Computed values

Crystal & Space group & Case & Theory & Remark & Result \\
\hline
manganese palladium sulfide MnPdS$_2$ & R$\bar{3}$m & (10$\bar{1}$0) facet, 4.5 Å slab & HSE06 & doubtful & workfunction 4.91 eV \\
TaW3S7Te & P3m1 & Br substituting for S (site 4 of 7), 1 in 28 & MS0 & - & density of states N(E) averaged over approximately E$_F$ ± 0.4 eV 0.279 states/eV per atom \\